Crystal; System; Functional; Remark; Result
freestanding (101)-oriented nonpolar Pbcn Hf0.5Zr0.5O2 thin film with a thickness of 8 cation layers; indexed on a 4.9 × 5.7 × 5.2 Å cell, Hf and Zr in alternate planes, bare; r²SCAN+rVV10; "not checked against measurements; it may have no barrier to the lower form; only metastable"; "CN_eff (cation layer 1 from the higher-E_vac side) 5.1; CN_eff (cation layer 2 from the higher-E_vac side) 5.5; CN_eff (cation layer 3 from the higher-E_vac side) 5.7; CN_eff (cation layer 4 from the higher-E_vac side) 5.8; CN_eff (cation layer 5 from the higher-E_vac side) 5.7; CN_eff (cation layer 6 from the higher-E_vac side) 5.6"
a free-standing (001) film of 6 cation layers cut from tetragonal (P42/nmc) ZrO2; indexed on a 3.6 × 3.6 × 5.2 Å cell, with 1 × (O added as a peroxide) on each face per 26 Å² cell; r²SCAN+rVV10; not checked against measurements; "CN_eff (cation layer 1 from the surface, two-face average) 5.9; CN_eff (cation layer 2 from the surface, two-face average) 6.3; CN_eff (cation layer 3 from the surface, two-face average) 6.4"
freestanding GaN thin film with (0001) orientation and 6 cation layers derived from the wurtzite structure (P63mc); 2×2 cell, with 3 × (Cl⁻ added on the positive face and H⁺ added on the negative face) per 35 Å² cell; r²SCAN+rVV10; not checked against measurements; "ECN of cation layer 1 from the P+ surface 3.9; ECN of cation layer 2 from the P+ surface 4.0; ECN of cation layer 3 from the P+ surface 4.0; ECN of cation layer 4 from the P+ surface 4.0; ECN of cation layer 5 from the P+ surface 4.0; ECN of cation layer 6 from the P+ surface 4.0"
freestanding AlN thin film with (11-20) orientation and 10 cation layers derived from the wurtzite structure (P63mc); with 4 H2O taken up on each face per 27 Å² cell; r²SCAN+rVV10; not checked against measurements; "CN_eff (cation layer 1 from the surface, two-face average) 3.9; CN_eff (cation layer 2 from the surface, two-face average) 4.0; CN_eff (cation layer 3 from the surface, two-face average) 4.0; CN_eff (cation layer 4 from the surface, two-face average) 4.0; CN_eff (cation layer 5 from the surface, two-face average) 4.0"
substrate-free HfO2 film 12 cation layers thick, cut parallel to the (110) plane of the cubic Fm-3m crystal; bare, held to its symmetry; r²SCAN+rVV10; "not checked against measurements; keeps its phase only while its symmetry is held"; "CN_eff (cation layer 1 from the surface, two-face average) 5.8; CN_eff (cation layer 2 from the surface, two-face average) 7.6; CN_eff (cation layer 3 from the surface, two-face average) 7.9; CN_eff (cation layer 4 from the surface, two-face average) 8.0; CN_eff (cation layer 5 from the surface, two-face average) 8.0; CN_eff (cation layer 6 from the surface, two-face average) 8.0"
freestanding MgO thin film with (110) surfaces and 10 cation layers derived from the Fm-3m rocksalt structure; 2×2 cell, with 2 × (O replaced by NH) on each face per 50 Å² cell; r²SCAN+rVV10; "not checked against measurements; sensitive to the arrangement of H"; "CN_eff (cation layer 1 from the higher-E_vac side) 3.9; CN_eff (cation layer 2 from the higher-E_vac side) 5.9; CN_eff (cation layer 3 from the higher-E_vac side) 6.0; CN_eff (cation layer 4 from the higher-E_vac side) 6.0; CN_eff (cation layer 5 from the higher-E_vac side) 6.0; CN_eff (cation layer 6 from the higher-E_vac side) 6.0"
freestanding anatase-phase (I41/amd) TiO2 nanosheet with (112) faces and 4 cation layers; bare; r²SCAN+rVV10; not checked against measurements; "CN_eff (cation layer 1 from the surface, two-face average) 4.2; CN_eff (cation layer 2 from the surface, two-face average) 5.9"